crystal, space group, system, method, remark, result
a free-standing (100) film of 8 cation layers cut from tetragonal (P42/nmc) HfO2, -, "indexed on a 3.6 × 3.6 × 5.2 Å cell, 2×1 cell, bare", r2SCAN+rVV10, "not checked against measurements; the film left that phase as it relaxed, and what it became depends on the search", "effective coordination number in cation layer 1 (counted from the surface, mean of both faces) 5.6; effective coordination number in cation layer 2 (counted from the surface, mean of both faces) 6.6; effective coordination number in cation layer 3 (counted from the surface, mean of both faces) 6.3; effective coordination number in cation layer 4 (counted from the surface, mean of both faces) 6.4"
β-Ga2O3, C2/m, "interstitial Cu, charge +1, no free-carrier scattering, 1e20 defects/cm³", r2SCAN + T-matrix and Boltzmann transport, this method missed its lab check on dopants that give free carriers; the defect's scattering is probably a little low; the longest shear waves are probably too slow, mean phonon-defect scattering rate (1 THz) 0.43 ns⁻¹
NiAl, Pm-3m, Zn on Ni's site, PBEsol on r2SCAN geometries, not checked against measurements, solution energy (against bulk Zn and bulk Ni) 1.42 eV
low-density a-InGaZnO4 (ρ = 5.24 g/cm³), -, "Ga atom (bonded to 4 O; 3.33 Å from the defect) at an O vacancy holding one H (charge +1; as H on metal; the missing O was bonded to 1 In, 1 Ga and 1 Zn; nearest metals Zn at 1.8 Å, In at 2.0 Å, Ga at 2.8 Å, Zn at 3.0 Å and Zn at 3.3 Å)", HSE06 on r2SCAN geometries, such values missed their lab check; a learned potential made the glass; the structure isn't a minimum in HSE06, quadrupole coupling C_Q of ⁷¹Ga 14.1 MHz
alpha-quartz silicon dioxide, #154, "N dopant on an O site next to a Ga dopant on a Si site (NO–GaSi), charge +1, spin 1/2, about C1 symmetry, nucleus: Ga with 3 O at 1.74 to 2.06 Å and 1 N at 1.95 Å, part of the defect, 1.95 Å from the atom with the most spin", DD-PBE0 on HSE06 geometries, the isotropic part lacks core polarization, isotropic ⁶⁹Ga hyperfine coupling a -107 MHz; axial ⁶⁹Ga hyperfine coupling b (A∥ = a + 2b) -3.16 MHz
Ti(N(CH3)2)Cl2 adsorbed on the N/Ti-terminated TiN(100) surface, -, -, r2SCAN+rVV10//rev-vdW-DF2, the same calculation in rev-vdW-DF2 missed its lab check, "formation energy (against Ti(s), CH4(g), NH3(g), HCl(g) and H2(g)) -3.74 eV"
bare silicon (001) surface with a 2×1 reconstruction, -, "band of the wag of SbH2 bonded to Si (one mode per cell) at the reacting site after the step SbH3(g) → SbH2* + H* (at the two atoms of one dimer (bare Si and bare Si)), slab model with a cell area of 2.4 nm²", PBEsol, "not checked against measurements; the product may have lower forms; rough, from few k-points", "infrared intensity (per cell, summed over both in-plane directions) 36 km/mol"
CNH2(ads) → CNH(ads) + H(ads) on ε-TaN(10-11) (N termination), -, -, rev-vdW-DF2, not checked against measurements, reaction energy (each species adsorbed separately) -0.82 eV
an extra Al atom in amorphous ZrO2, -, Fermi level at mid-gap, r2SCAN+rVV10 on r2SCAN geometries, not checked against measurements; a learned potential made the glass, most stable charge state 3 e
Ru(CH2CHCHCH) adsorbed on Ru(0001) already carrying 11.8 O adatoms per square nanometre, -, periodic surface cell of 1.02 square nanometres, optB88-vdW//rev-vdW-DF2, the same calculation in rev-vdW-DF2 missed its lab check on clean surfaces, "formation energy (against Ru(s), CH4(g) and H2(g)) 5.41 eV"
clean (110) surface of molybdenum, -, "surface Mo atom (bonded to 10 Mo, and to Ti of the adsorbate; level with the adsorbate-free surface's top heavy atom; one of 2 alike) beside the adsorbed product of the step Ti(NMe2)4 → Ti(NMe2)3* + NMe2*, adsorbed at a surface density of 0.89 × 10¹⁴ per cm²", r2SCAN ΔSCF on r2SCAN+rVV10 geometries, "its lab check passed, but had no case like this; the product may have lower forms", "core-level Mo 3d5/2 binding energy (from the Fermi level, calibrated to one measured line) 227.56 eV; core-level Mo 3d5/2 binding-energy shift (relative to the substrate's own line) -0.33 eV; initial-state part of the Mo 3d5/2 shift (relative to the substrate's own line) -0.30 eV; final-state (screening) part of the Mo 3d5/2 shift (relative to the substrate's own line) -0.03 eV"
a C dangling bond (backed by three Si) near the interface of Al2O3 on 4H-SiC(0001), -, "0.9 Å into the 4H-SiC from interface 2, the C face, (000-1), of 4H-SiC against Al2O3, total charge +1, reaction: among the atoms of C-H + H in a bond of the channel, a step that breaks C-Si, C-H and Al-H and forms C-H and C-Al", HSE06, one path at one site in one model; a more direct path may be much lower; this method missed its lab check, "energy of the transition state relative to the neutral dangling bond alone, H2 in the gas and a hole at the valence edge of 4H-SiC -1.03 eV"
4H-carborundum, -, "W at an interstitial site (W_{i}), 4H polytype, charge 0, atom: Si with 4 C at 1.78 to 2.02 Å and 1 W at 2.24 Å, 2.2 Å from the defect", PBEsol ΔSCF on r2SCAN geometries, such values missed their lab check; the frozen core may make Si's shifts 10 to 20% too large, core-level Si 2p binding-energy shift (relative to the same site in the perfect crystal) 0.08 eV; core-level Si 2p binding-energy shift (relative to the mean over Si's sites in the perfect crystal) 0.10 eV
amorphous oxide with a metal composition of In:Ga:Zn = 1:1:2, -, "Zn atom (bonded to 4 O at 1.93 to 2.06 Å), quenched structure 5, no defects", HSE06 on r2SCAN geometries, such values missed their lab check; a learned potential made the glass, quadrupole coupling C_Q of ⁶⁷Zn 17.4 MHz
gas-phase reaction TaF4(OEt) → TaF4(OH) + C2H4, -, -, r2SCAN-D4//PBE0-D3(BJ), not checked against measurements, reaction enthalpy at 298 K 78.4 kJ/mol
corundum (aluminium oxide), -, "missing Al atom next to a Ge dopant on an Al site (VAl–GeAl), charge 0, spin 1, about C1 symmetry, nucleus: O with 3 Al at 1.87 to 1.94 Å, with the most spin, mean of 2 alike", PBEsol on HSE06 geometries, the ground state is unsure, isotropic ¹⁷O hyperfine coupling a -14.0 MHz; axial ¹⁷O hyperfine coupling b (A∥ = a + 2b) -45.8 MHz; quadrupole coupling eQVzz/h of ¹⁷O -8.80 MHz; net spin on the atom (in its Voronoi cell) 0.595 electrons
dinickel silicide (Ni2Si), #62, missing Si atom (VSi), PBEsol + dilute-defect thermodynamics, not checked against measurements, effective formation energy at low temperature (stoichiometric crystal) 1.17 eV
amorphous In-Zn-O with In:Zn = 1:1, -, "O atom (bonded to 3 In and 1 Zn; 3.19 Å from the defect) at an O vacancy (charge +2; the missing O was bonded to 3 In and 1 Zn; nearest metals Zn at 2.1 Å, In at 2.4 Å, In at 2.6 Å, In at 2.7 Å and Zn at 2.8 Å)", r2SCAN, such values missed their lab check; a learned potential made the glass, quadrupole coupling C_Q of ¹⁷O -2.64 MHz; field-gradient asymmetry η 0.38
"β-Si3N4(0001) (6.0 NH2/nm², 6.0 NH/nm²)", -, "surface N atom (bonded to 2 H and Si, and to Zr of the adsorbate; donating an H bond to N; 0.1 Å above the adsorbate-free surface's top heavy atom; one of 3 alike) beside the adsorbed product of the step N-ZrCl3* + NH3 → N-ZrCl2(NH2)* + HCl (earlier: ZrCl4 binds at N-H and loses Cl as HCl), adsorbed at a surface density of 0.67 × 10¹⁴ per cm²", PBEsol ΔSCF on r2SCAN+rVV10 geometries, "its lab check passed, but had no case like this; the product may have lower forms", "core-level N 1s binding energy (from the vacuum level of the adsorbate-free surface, calibrated to one measured line) 402.17 eV; core-level N 1s binding-energy shift (relative to the substrate's own line) 1.62 eV"
SiHOC(CF3)(CHC(CF3)(O))* → hfac* + SiH* on Rh(111), -, hfac: hexafluoroacetylacetonate, harmonic transition-state theory on optB88-vdW//rev-vdW-DF2, the same calculation in rev-vdW-DF2 missed its lab check on barriers, "log10 of the forward rate constant in s⁻¹ (200 °C) 6.6; log10 of the forward rate constant in s⁻¹ (300 °C) 7.7; log10 of the forward rate constant in s⁻¹ (400 °C) 8.5; log10 of the backward rate constant in s⁻¹ (300 °C, per site at unit coverages) 9.8"